Compound; Space group; Method; Result
CrFe2Si2O8; No. 2; PBE+U; maximum site-projected spin moment 4.320 μ_B
ordered ZnGa0.5Al1.5O4; No. 8; MACE-MPA-0+D3(BJ) (machine-learned potential); atomic volume 10.1 Å³ per atom